We ran transition-state theory on HSE06-D3(BJ)//r2SCAN+rVV10 on the reaction AsH2C(CH3)3(g) → AsHC(CH3)3* + H* (dissociative adsorption) at the two atoms of one dimer (bare Si and bare Si) on otherwise H-passivated Si(001)-2×1 surface (2.36 nm² cell) (remark: r2SCAN+rVV10 missed its lab check on barriers) and found that its log10 of the rate constant of crossing the barrier in s⁻¹ (from the adsorbed state, 400 °C) is 9.6, its log10 of the rate constant of crossing the barrier in s⁻¹ (from the adsorbed state, 600 °C) is 10.4, its log10 of the rate constant of crossing the barrier in s⁻¹ (from the adsorbed state, 800 °C) is 10.9 and its log10 of the rate constant of crossing the barrier in s⁻¹ (from the adsorbed state, 1000 °C) is 11.2.